| Compound | Case | Theory | Remark | Result |
|---|---|---|---|---|
| SiH3SiHSiH3 on Si-terminated tetragonal MoSi2(112) with 4.0 N(CH3)2 nm⁻² preadsorbed | 1.24 nm² surface supercell | rev-vdW-DF2 | - | shortest bond from adsorbate Si to surface Si 2.41 Å; longest Si-H bond length within the adsorbate 1.50 Å; longest Si-Si bond length within the adsorbate 2.36 Å |
| SiHF2 adsorbed on Si-terminated ZrSi2(021) (axes c < a < b) | - | rev-vdW-DF2 | - | shortest bond from adsorbate Si to surface Si 2.30 Å; shortest bond from adsorbate Si to surface Zr 2.96 Å; shortest bond from adsorbate H to surface Zr 2.14 Å; F-Si bond length within the adsorbate 1.60 Å; Si-H bond length within the adsorbate 1.56 Å |
| SiH3SiH2SiH2 on Si-terminated NbSi2(10-12) with 16.3 F atoms per nm² preadsorbed | 1.53 nm² surface supercell | rev-vdW-DF2 | the surface itself rearranges; the layer has a lower arrangement that the search missed; may include a further rebuilding of the surface | shortest bond from adsorbate Si to surface Si 2.41 Å; longest Si-H bond length within the adsorbate 1.50 Å; Si-Si bond length within the adsorbate 2.35 Å |